| Crystal | Case | Functional | Remark | Result |
|---|---|---|---|---|
| a-SiO2 slab with 4.1 surface OH per nm² | reaction O-H* + Ru(EtCp)2 → O-Ru(EtCp)* + EtCpH (Ru(EtCp)2 = bis(ethylcyclopentadienyl)ruthenium) at a full inhibitor layer of (3-aminopropyl)triethoxysilane (bound by APTES + H* → SiC7H18NO2* + C2H6O; 1.4 per nm²), surface cell area 1.45 nm² | optB88-vdW//r2SCAN+rVV10 | not checked against measurements; one patch of a glass that a learned potential made; the slab has a lower form | E(adsorbed products) − E(separated reactants) 0.76 eV |
| am-In2O3 | In atom (bonded to 5 O; 3.99 Å from the defect) at an O vacancy holding one H (charge -1; as H on metal; the missing O was bonded to 3 In; nearest metals In at 1.4 Å, In at 1.9 Å, In at 2.3 Å, In at 3.1 Å and In at 3.8 Å) | HSE06 on r2SCAN geometries | such values missed their lab check, which had only other elements; a learned potential made the glass; metals trap two of the electrons, and in HSE06 such forms are almost never as stable as charge +1 | ¹¹⁵In quadrupolar coupling constant C_Q 333 MHz |
| bare Rh(111) | Ru atom (bonded to 4 O, and to Rh of the surface) of intact adsorbed RuO4, coverage 1.01 per nm² | PBEsol ΔSCF on r2SCAN+rVV10 geometries | its lab check passed, but had no case like this; partly dissociated, with a bond stretched by over 18%; its calibration, in a metal, may not carry over; at best metastable, as a reacted form is lower; less sure for a transition metal in a compound | Fermi-referenced Ru 3d5/2 XPS binding energy calibrated to a single measured peak 281.55 eV |
| Si dangling bond (two Si and one O back bonds) near the interface of HfO2 on Si(001) with a SiO2 interlayer | 0.6 Å into the Si from interface 1, the upper (001) face of Si against SiO2, total charge 0, reaction: Si-H + H2O → Si-OH + H2 | RPBE | one path at one site in one model; the products have a lower arrangement; not checked against measurements | EFS relative to isolated neutral passivated site + H2O(g) 0.89 eV |
| Li-rich antiphase boundary on (1 0 0) with displacement vector 1/2[1 -1 0] in L12 Al3Li | - | r2SCAN + Landauer transport | this method missed its lab check on pure metals' clean boundaries | specific resistance 0.455 fΩ m²; average probability of electron reflection 29.4 %; Landauer G/A 0.6476 ×10¹⁵ S/m² |
| pristine CoSi2(111) terminated by a complete Si–Co–Si triple layer | surface Si atom (bonded to 3 Co and 3 Si, and to Cl of the adsorbate; level with the adsorbate-free surface's top heavy atom; one of 2 alike) beside reacted BCl3 (split into BCl2 (on Co and Si) and Cl (on Co and Si)), adsorption density 0.91 nm⁻² | PBEsol ΔSCF on r2SCAN+rVV10 geometries | its lab check passed, but had no case like this; other products may be lower | Fermi-referenced Si 2p3/2 XPS binding energy calibrated to a single measured peak 99.50 eV; Si 2p3/2 BE shift from the substrate signal -0.07 eV |
| clean W(110) surface | reaction Ru(EtCp)2 → Ru(EtCp)* + EtCp* (Ru(EtCp)2 = bis(ethylcyclopentadienyl)ruthenium), surface cell area 1.13 nm² | rev-vdW-DF2//r2SCAN+rVV10 | not checked against measurements | E(adsorbed products) − E(separated reactants) -3.70 eV |
| decomposition of chemisorbed or physisorbed NH3 to surface-bound NH2 and H on Al/Rh-terminated RhAl(110) | - | RPBE//rev-vdW-DF2 | not checked against measurements | reaction energy with each species adsorbed separately 0.07 eV |